DFT results

1. zinc-blende indium arsenide, Cl_{i} center: DD-RSH-CAM dNN(Cl–As) at q = +1 2.46 angstrom
2. arsenic triselenide in C2/m, Cl_{Se} center, on the 4i site with 3 As neighbours at a mean 2.62 Å: hybrid DFT (HSE06) dNN(Cl–As) at q = +1 2.36 angstrom, magnitude of the Cl displacement from its lattice site for defect charge +1 0.18 angstrom, dNN(Cl–As) at q = -1 2.32 angstrom, magnitude of the Cl displacement from its lattice site for defect charge -1 0.54 angstrom
3. GeAsSe in Pnna, interstitial Cl: r2SCAN+rVV10 dNN(Cl–As) at q = +1 2.14 angstrom, dNN(Cl–Ge) at q = -1 2.80 angstrom